First-principles data

DFT-r2SCAN gives Sr4Hg3Tl [I4/mmm] a spin polarisation of the current, negative for the minority spin of 0.00 %, a lowest plasma frequency of any direction of 4.16 eV, a highest plasma frequency of any direction of 4.30 eV, a resistivity times mean free path of 18.6 10⁻¹⁶ Ω m², a resistivity times mean free path, along the best axis of 17.4 10⁻¹⁶ Ω m² and a resistivity times mean free path, along the worst axis of 21.5 10⁻¹⁶ Ω m².
DFT-r2SCAN gives BaLa2Fe2O7 [I4/mmm] a formation energy of -2.83 eV/atom.
r²SCAN, from the Fermi surface gives YPt$_2$In [P6$_3$/mmc] a mean plasma frequency of 4.81 eV.
r²SCAN+rVV10 predicts that RbC$_3$O$_3$ [C2/m] has a highest vibration at Γ, without the longitudinal shift of 1677 cm⁻¹, a scattering efficiency of the strongest Raman line between 120 and 400 cm⁻¹ of 1302.2 10⁻⁹ per cm and steradian, a share of the strongest Raman line between 120 and 400 cm⁻¹ in the spectrum's area of 14 % and a scattering efficiency of all the Raman lines between 120 and 400 cm⁻¹, longitudinal ones aside of 2509.2 10⁻⁹ per cm and steradian.
DFT-PBEsol gives the (102) facet of YCu$_2$Si$_2$ [I4/mmm] a surface energy of 1.70 J/m2.
DFT-r2SCAN predicts that the (110) surface of Cs2CdSnTe4 [I-42m] (remark: may be polar) has a surface energy of 0.54 J/m2.
DFT-r2SCAN predicts that the (11$\bar{2}$0) facet of ZnInGaO$_4$ [R3m] has a surface energy of 1.25 J/m2.
r²SCAN+rVV10 predicts that As$_2$TeSe$_2$ [R3m] has a net magnetic moment of 0.00 μB/atom.
DFT-HSE06 predicts that Ca$_2$CuAlSe$_4$ [I$\bar{4}$2m] has a calculated band gap of 2.37 eV.
DFT-r2SCAN predicts that AgZn$_2$InS$_4$ [I$\bar{4}$] has a bulk modulus of 70 GPa.
linear response in r²SCAN predicts that Zr$_4$MoC$_4$ [I4/m] has an electron-phonon coupling λ of 0.48.
phonons alone in r²SCAN, at 300 K predicts that ordered Hf$_{0.5}$Zr$_{0.5}$Mo$_2$ [F$\bar{4}$3m] has a mean free path of electrons at 300 K in r2SCAN of 10.4 nm.